Calculated properties

| Crystal | Symmetry | Theory | Remark | Result |
|---|---|---|---|---|
| FeKO6Cl | P312, trigonal | MACE-MPA-0 (machine-learned potential) | - | shear modulus (Hill average) 15.15 GPa; Young's modulus (Hill average) 39.82 GPa; elastic constant C11 98.42 GPa; elastic constant C12 60.96 GPa; elastic constant C13 2.56 GPa; elastic constant C33 44.75 GPa |
| Nb4GaSiN2 | P-6m2 | PET-OMat-S (machine-learned potential) | - | shear modulus (Hill average) 60.76 GPa; Young's modulus (Hill average) 163.3 GPa; elastic constant C11 225.9 GPa; elastic constant C12 110.7 GPa; elastic constant C13 188.0 GPa; elastic constant C33 259.8 GPa |
| Na6OSe2 | P-3m1 | SevenNet-l3i5+D3(BJ) (machine-learned potential) | - | shear modulus (Hill average) 21.71 GPa; Young's modulus (Hill average) 53.75 GPa; elastic constant C11 59.35 GPa; elastic constant C12 16.87 GPa; elastic constant C13 23.52 GPa; elastic constant C33 61.76 GPa |
| AuCu6Si (gold copper silicide) | P-6m2, hexagonal | PBEsol | - | shear modulus (Hill average) 51.36 GPa; Young's modulus (Hill average) 139.9 GPa; elastic constant C11 245.2 GPa; elastic constant C12 145.4 GPa; elastic constant C13 118.3 GPa; elastic constant C33 263.4 GPa |
| LiYRhSb (lithium yttrium rhodium antimonide) | F-43m, cubic | optB88-vdW | - | shear modulus (Hill average) 45.99 GPa; Young's modulus (Hill average) 119.1 GPa; elastic constant C11 137.1 GPa; elastic constant C12 76.88 GPa; elastic constant C44 61.06 GPa |
| gallium(III) phosphate | I-4, tetragonal | PET-OMAD-S (machine-learned potential) | - | shear modulus (Hill average) 21.81 GPa; Young's modulus (Hill average) 50.45 GPa; elastic constant C11 56.32 GPa; elastic constant C12 -9.20 GPa; elastic constant C13 20.50 GPa; elastic constant C33 54.74 GPa |
| TlRb2AsO4 | Imm2, orthorhombic | PBEsol | - | shear modulus (Hill average) 13.34 GPa; Young's modulus (Hill average) 34.34 GPa; Poisson's ratio (Hill average) 0.287; longitudinal speed of sound in a polycrystal 2.898 km/s; transverse speed of sound in a polycrystal 1.584 km/s |
| Pb2Cs2Br3Cl3 | Cm, monoclinic | PET-OMat-S (machine-learned potential) | - | shear modulus (Hill average) 6.64 GPa; Young's modulus (Hill average) 17.40 GPa; highest zone-centre vibration of the computed cell 176.1 cm⁻¹; energy of mixing from CsPbBr3 and CsPbCl3 in the Cmcm structure 2.826 meV/atom; Poisson's ratio (Hill average) 0.310; longitudinal speed of sound in a polycrystal 2.325 km/s |
| ScInAl2N4 (scandium indium aluminum nitride) | P2/m, monoclinic | MACE-MPA-0 (machine-learned potential) | - | shear modulus (Hill average) 127.6 GPa; Young's modulus (Hill average) 318.7 GPa; Poisson's ratio (Hill average) 0.249; longitudinal speed of sound in a polycrystal 8.405 km/s; transverse speed of sound in a polycrystal 4.858 km/s; elastic Debye temperature 736.5 K |
| Bi2CdZn3P2N8 | P1, triclinic | PET-MAD-S 1.6 (machine-learned potential) | - | shear modulus (Hill average) 62.59 GPa; Young's modulus (Hill average) 163.0 GPa; Poisson's ratio (Hill average) 0.302; longitudinal speed of sound in a polycrystal 5.492 km/s; transverse speed of sound in a polycrystal 2.926 km/s; elastic Debye temperature 416.2 K |
| Hf2WSn3 intermetallic | R-3m, rhombohedral | PET-OMAD-S (machine-learned potential) | - | shear modulus (Hill average) 43.83 GPa; Young's modulus (Hill average) 118.1 GPa; elastic constant C11 168.6 GPa; elastic constant C12 121.8 GPa; elastic constant C13 81.35 GPa; elastic constant C33 262.9 GPa |
| Ni3CuAl4 intermetallic | P4/mmm, tetragonal | SevenNet-0 (machine-learned potential) | - | shear modulus (Hill average) 32.86 GPa; Young's modulus (Hill average) 91.45 GPa; elastic constant C11 174.0 GPa; elastic constant C12 131.1 GPa; elastic constant C13 124.0 GPa; elastic constant C33 161.3 GPa |
| InSbSe2 | P4/mmm, tetragonal | PBEsol | - | shear modulus (Hill average) 18.36 GPa; Young's modulus (Hill average) 50.10 GPa; elastic constant C11 81.49 GPa; elastic constant C12 63.66 GPa; elastic constant C13 33.60 GPa; elastic constant C33 129.0 GPa |
| Ag2HfSe3 (silver hafnium selenide) | Imm2, orthorhombic | rev-vdW-DF2 | - | shear modulus (Hill average) 6.83 GPa; Young's modulus (Hill average) 19.54 GPa; Poisson's ratio (Hill average) 0.429; longitudinal speed of sound in a polycrystal 2.967 km/s; transverse speed of sound in a polycrystal 1.044 km/s |
| LaPdMgGa2 | F222 | SevenNet-l3i5 (machine-learned potential) | doubtful: the cell is unstable against strain in DFT | shear modulus (Hill average) 20.81 GPa; Young's modulus (Hill average) 56.96 GPa; Poisson's ratio (Hill average) 0.369; longitudinal speed of sound in a polycrystal 3.931 km/s; transverse speed of sound in a polycrystal 1.793 km/s; elastic Debye temperature 218.1 K |
| ZrNbP (zirconium niobium phosphide) | I4/mmm, tetragonal | PET-OMat-S (machine-learned potential) | - | shear modulus (Hill average) 52.91 GPa; Young's modulus (Hill average) 143.2 GPa; elastic constant C11 191.8 GPa; elastic constant C12 181.5 GPa; elastic constant C13 103.5 GPa; elastic constant C33 302.3 GPa |
| SrAu2Sn intermetallic | R-3m, rhombohedral | SevenNet-0 (machine-learned potential) | - | shear modulus (Hill average) 14.63 GPa; Young's modulus (Hill average) 40.25 GPa; elastic constant C11 91.10 GPa; elastic constant C12 55.07 GPa; elastic constant C13 43.57 GPa; elastic constant C33 52.08 GPa |
| Al2In4PSb5 | P3m1, trigonal | PET-OMat-S (machine-learned potential) | - | shear modulus (Hill average) 19.76 GPa; Young's modulus (Hill average) 51.24 GPa; elastic constant C11 67.67 GPa; elastic constant C12 31.78 GPa; elastic constant C13 23.25 GPa; elastic constant C33 86.41 GPa |
| Ta6AlGe (tantalum aluminum germanide) | Pm-3, cubic | MACE-MPA-0 (machine-learned potential) | - | shear modulus (Hill average) 84.24 GPa; Young's modulus (Hill average) 219.1 GPa; elastic constant C11 321.3 GPa; elastic constant C12 114.2 GPa; elastic constant C44 73.35 GPa; Poisson's ratio (Hill average) 0.301 |
| potassium hexafluororuthenate(V) | R-3, rhombohedral | PBEsol | - | shear modulus (Hill average) 2.50 GPa; Young's modulus (Hill average) 4.83 GPa; elastic constant C11 4.45 GPa; elastic constant C12 -2.21 GPa; elastic constant C13 1.55 GPa; elastic constant C33 6.66 GPa |
| Ti4WC4 (titanium tungsten carbide) | I4/m, tetragonal | GFN1-xTB (tight binding) | - | shear modulus (Hill average) 127.3 GPa; Young's modulus (Hill average) 327.3 GPa; elastic constant C11 457.1 GPa; elastic constant C12 150.4 GPa; elastic constant C13 162.8 GPa; elastic constant C33 426.8 GPa |
| GaIn2BSb3P | Pmm2, orthorhombic | PET-OMAD-S (machine-learned potential) | - | shear modulus (Hill average) 26.04 GPa; Young's modulus (Hill average) 68.03 GPa; highest zone-centre vibration of the computed cell 521.5 cm⁻¹; energy of mixing from In2GaBSb4 and In2GaBP4 in the Pmm2 structure 8.615 meV/atom; Poisson's ratio (Hill average) 0.306; Vickers hardness (empirical estimate) 3.932 GPa |
| AlGaAsSb | Pmm2, orthorhombic | PBEsol | - | shear modulus (Hill average) 34.18 GPa; Young's modulus (Hill average) 86.20 GPa; Poisson's ratio (Hill average) 0.261; Vickers hardness (empirical estimate) 5.161 GPa; longitudinal speed of sound in a polycrystal 4.733 km/s; transverse speed of sound in a polycrystal 2.691 km/s |
| MgSn2WO6 | R3 | PET-OMat-S (machine-learned potential) | doubtful | shear modulus (Hill average) 27.98 GPa; Young's modulus (Hill average) 74.69 GPa; elastic constant C11 150.4 GPa; elastic constant C12 70.73 GPa; elastic constant C13 28.48 GPa; elastic constant C33 132.5 GPa |